With r2SCAN+rVV10, we obtain for monoclinic PaSe2S [P2_1/m] a volume of 24 Å³/atom.
With r2SCAN+rVV10 shifted to the HSE06 gap, we obtain for Cs3Ce2AcS6 [C2/m] a refractive index at long wavelengths of 1.98, an electronic permittivity of 3.93, a refractive index at 589 nm of 2.03, a birefringence at long wavelengths of 0.061, a birefringence at 589 nm of 0.070 and a Abbe number of 26.